First-principles data

Crystal & Case & Functional & Remark & Built-in voltage (top electron barrier minus bottom, at zero displacement field) [V] \\
\hline
shorted parallel-plate capacitor made of (0001)-oriented WZ Al₀.₆₇Sc₀.₃₃N and (111)-oriented, titanium-terminated TiN electrodes & 8 cation planes thick, ordered alloy with zigzag chains of the rarer cation, rock-salt TiN strained to fit the film, abrupt single-domain model, with Ta in place of the metal of the electrode's first plane at its top interface & PBEsol on r2SCAN+rVV10 geometries & not checked against measurements; the electrode is strained by up to 5.6%; an electrode reconstructed; such voltages were far off in lab checks, mostly with the wrong sign & -0.05 \\